PBE+D3(BJ) run on GaNaSe₂ (I4/mcm, tetragonal) (remark: doubtful: it includes the strain energy of another functional's geometry) finished: formation energy from the elements = -0.85 eV/atom
r²SCAN run on Mo₃WTa₂C₃N₃ (P31m, trigonal) finished: formation energy from the elements = -0.48 eV/atom